According to RPBE, the (001) surface plane of Ba$_{2}$HfZrN$_{4}$ [Pmma] (remark: on (001), C next to Ba, H to N) has a final-state energy E$_{FS}$ for CH$_{4}$ dissociation (adjacent fragments, RPBE) of 0.24 eV.
According to RPBE, the (001) surface of KW5ReAsTe7 [P1] (remark: on the K side of (001), C next to Re, H to As and Re) has a final-state energy E$_{FS}$ for CH$_{4}$ dissociation (adjacent fragments, RPBE) of 0.89 eV.
According to RPBE, the (0001) surface plane of Mg$_{2}$RhCu$_{3}$ [R$\bar{3}$m] (remark: on the Mg side of (0001), C next to Mg and Rh, H to Rh) has a final-state energy E$_{FS}$ for CH$_{4}$ dissociation (adjacent fragments, RPBE) of 0.62 eV.
At the RPBE level, the (0001) surface plane of Ni$_{3}$Pt$_{2}$Ga$_{10}$ [R$\bar{3}$m] (remark: on (0001), nearest to Ga and Pt) shows a final-state energy E$_{FS}$ for CH$_{4}$ dissociation (adjacent fragments, RPBE) of 0.80 eV.
According to RPBE, the (100) surface plane of Ta$_{2}$Ga$_{5}$Al [P2$_{1}$] (remark: on (100), C next to Ta, H to Ga and Ta) has a final-state energy E$_{FS}$ for CH$_{4}$ dissociation (adjacent fragments, RPBE) of 0.63 eV.